{"formula": "C dangling bond (backed by three Si, a C adatom over a second-layer C) with P in place of the C near the interface of SiO2 on the polar faces of 4H-SiC", "case": "0.4 Å into the amorphous SiO2 from interface 1, the Si face, (0001), of 4H-SiC against SiO2", "xc": "HSE06 hybrid DFT", "remark": "one site in one model; not checked against measurements", "passivation reaction energy (negative if exothermic) exchanging atoms with black P and graphite (Fermi level at mid-gap of 4H-SiC) [eV]": -2.40}